When missing O atom near the interface of amorphous La₂O₃ with amorphous SiO₂ (layer: amorphous La₂O₃, distance from interface 2: 1.5 Å, bonded atoms: 4 La) is calculated with HISS (remark: one site in one model; the glass itself may hold the carrier; the defect moves or rebonds away from this site; not converged with the cell's size; the same calculation in HSE06 missed its lab check), the defect level (0/-1) above EV of a-La₂O₃ is 4.46 eV.